Computed values

Formula & Space group & Method & Result \\
\hline
Rh2 Ru1 V1 & P4/mmm, No. 123 & r2SCAN & elastic constant C11 428 GPa; elastic constant C12 234 GPa; elastic constant C13 203 GPa; elastic constant C33 453 GPa; elastic constant C44 214 GPa; elastic constant C66 232 GPa \\
Bi1 In2 La1 Te4 & P2/m, No. 10 & r2SCAN+rVV10 & elastic constant C46 17.3 GPa \\
Chevrel-phase CuMo3S4 & P-1, No. 2 & r2SCAN & elastic constant C44 43.9 GPa; elastic constant C55 27.5 GPa; elastic constant C66 30.8 GPa; elastic constant C14 4.9 GPa; elastic constant C15 7.6 GPa; elastic constant C16 5.6 GPa \\
Au4 Ca5 Pd1 & P4/mmm, No. 123 & r2SCAN & elastic constant C11 87.6 GPa; elastic constant C12 39.0 GPa; elastic constant C13 43.5 GPa; elastic constant C33 82.0 GPa; elastic constant C44 25.4 GPa; elastic constant C66 23.9 GPa \\
Au1 Mg2 Si1 Sr1 & I4mm, No. 107 & r2SCAN & elastic constant C11 109 GPa; elastic constant C12 21.9 GPa; elastic constant C13 41.7 GPa; elastic constant C33 103 GPa; elastic constant C44 33.1 GPa; elastic constant C66 34.1 GPa \\
ZrCuZn3 & P21/m & r2SCAN & elastic constant C46 2.2 GPa \\
Er1 Ir1 Sn1 & P-62m, No. 189 & r2SCAN & elastic constant C11 209 GPa; elastic constant C12 96.9 GPa; elastic constant C13 117 GPa; elastic constant C33 144 GPa; elastic constant C44 62.6 GPa \\
W2TeSe3 & Pm & r2SCAN+rVV10 & elastic constant C44 10.3 GPa; elastic constant C55 9.0 GPa; elastic constant C66 66.4 GPa; elastic constant C15 3.9 GPa; elastic constant C25 -3.6 GPa; elastic constant C35 -0.5 GPa \\
Mo3 Nb2 Ti2 & C2/m, No. 12 & r2SCAN & elastic constant C11 258 GPa; elastic constant C12 173 GPa; elastic constant C13 128 GPa; elastic constant C22 260 GPa; elastic constant C23 142 GPa; elastic constant C33 304 GPa \\
ScHf2ZrP4 & P2/m & r2SCAN & elastic constant C44 114 GPa; elastic constant C55 113 GPa; elastic constant C66 84.7 GPa; elastic constant C15 -40.9 GPa; elastic constant C25 40.7 GPa; elastic constant C35 -0.4 GPa \\
Ce1 Rb2 Sc2 Se6 & C2/m, No. 12 & r2SCAN+rVV10 & elastic constant C44 16.6 GPa; elastic constant C55 15.8 GPa; elastic constant C66 24.6 GPa; elastic constant C15 -6.4 GPa; elastic constant C25 7.9 GPa; elastic constant C35 0.4 GPa \\
Ga2 La2 Pd1 & C2/m, No. 12 & r2SCAN & elastic constant C46 3.6 GPa \\
ordered Zr0.5Ti0.5Sb & P2_1, No. 4 & r2SCAN & elastic constant C46 0.4 GPa \\
ordered Sr0.25Ca0.75F2 & Pm-3m, No. 221 & r2SCAN & elastic constant C11 158 GPa; elastic constant C12 48.6 GPa; elastic constant C44 33.5 GPa \\
Ba13 Mg2 & P-1, No. 2 & r2SCAN & elastic constant C45 -0.1 GPa; elastic constant C46 1.1 GPa; elastic constant C56 0.4 GPa \\
La2Y3N4 & C2/m & r2SCAN & elastic constant C11 211 GPa; elastic constant C12 50.8 GPa; elastic constant C13 51.3 GPa; elastic constant C22 229 GPa; elastic constant C23 47.3 GPa; elastic constant C33 161 GPa \\
Bi1 Te2 Y3 & Immm, No. 71 & r2SCAN+rVV10 & elastic constant C11 107 GPa; elastic constant C12 16.7 GPa; elastic constant C13 72.1 GPa; elastic constant C22 165 GPa; elastic constant C23 15.9 GPa; elastic constant C33 107 GPa \\
In3 O7 W1 & P1, No. 1 & r2SCAN+U & elastic constant C44 85.2 GPa; elastic constant C55 74.0 GPa; elastic constant C66 76.5 GPa; elastic constant C14 -1.0 GPa; elastic constant C15 -1.0 GPa; elastic constant C16 36.0 GPa \\
C26H38CuN4O8 & P1 & r2SCAN+rVV10 & elastic constant C45 1.9 GPa; elastic constant C46 -0.8 GPa; elastic constant C56 -0.3 GPa \\
Lu3 O24 Y13 & P1, No. 1 & r2SCAN & elastic constant C24 -0.2 GPa; elastic constant C25 -0.1 GPa; elastic constant C26 -9.1 GPa; elastic constant C34 0.9 GPa; elastic constant C35 0.3 GPa; elastic constant C36 9.4 GPa \\
Ga3 La4 & R-3, No. 148 & r2SCAN & elastic constant C11 75.6 GPa; elastic constant C12 36.0 GPa; elastic constant C13 37.3 GPa; elastic constant C33 38.7 GPa; elastic constant C44 11.2 GPa; elastic constant C14 -4.9 GPa \\
teschemacherite (NH4HCO3) & - & r2SCAN+rVV10 & elastic constant C44 5.2 GPa; elastic constant C55 1.6 GPa; elastic constant C66 16.4 GPa \\
Au2 Ca8 Pd1 & C2/m, No. 12 & r2SCAN & elastic constant C44 7.1 GPa; elastic constant C55 16.6 GPa; elastic constant C66 10.5 GPa; elastic constant C15 -4.2 GPa; elastic constant C25 2.4 GPa; elastic constant C35 2.1 GPa \\
Br1 La1 Mo1 O4 & Pc, No. 7 & r2SCAN & elastic constant C44 53.9 GPa; elastic constant C55 25.4 GPa; elastic constant C66 17.7 GPa; elastic constant C15 0.1 GPa; elastic constant C25 -0.3 GPa; elastic constant C35 0.0 GPa \\
i-MAX Zr2Cr4Al3C3 & - & r2SCAN & elastic constant C46 1.3 GPa \\
V4O9 & C2/m & r2SCAN+U & elastic constant C46 -1.0 GPa \\
Au1 Li1 S1 & Fddd, No. 70 & r2SCAN & elastic constant C44 12.9 GPa; elastic constant C55 18.6 GPa; elastic constant C66 10.8 GPa \\
Mg1 Pd1 Si1 & P2_1/c, No. 14 & r2SCAN & elastic constant C11 164 GPa; elastic constant C12 69.8 GPa; elastic constant C13 83.7 GPa; elastic constant C22 133 GPa; elastic constant C23 90.6 GPa; elastic constant C33 138 GPa \\
P1 Rh1 Sb1 & P2_1/c, No. 14 & r2SCAN & elastic constant C11 269 GPa; elastic constant C12 73.9 GPa; elastic constant C13 76.4 GPa; elastic constant C22 325 GPa; elastic constant C23 65.5 GPa; elastic constant C33 274 GPa \\
Cs3 F1 O4 Te1 & P-43m, No. 215 & r2SCAN+rVV10 & elastic constant C11 36.8 GPa; elastic constant C12 22.0 GPa; elastic constant C44 12.3 GPa \\
Hf1 Ru1 Ti4 & C2/m, No. 12 & r2SCAN & elastic constant C46 -0.1 GPa \\
Al7 Ti1 & Fm-3m, No. 225 & r2SCAN & elastic constant C11 142 GPa; elastic constant C12 82.1 GPa; elastic constant C44 37.9 GPa \\